[HSE06] SiS2 [Pna21], +1.5% biaxial strain in the (001) plane, other dimensions held: lowest zone-center optical phonon frequency (negative if imaginary) = 87.31 cm⁻¹